First-principles data

Task: estimate the PW91 result for a (100)-oriented surface of Cu2NiSn in Pmmn (4.3 Å thin film).
Answer: work function 4.41 eV

Q: What does PBEsol give for a (100)-oriented surface of Al3CuLa in I4mm (6.5 Å thin film)?
A: The work function is 3.84 eV.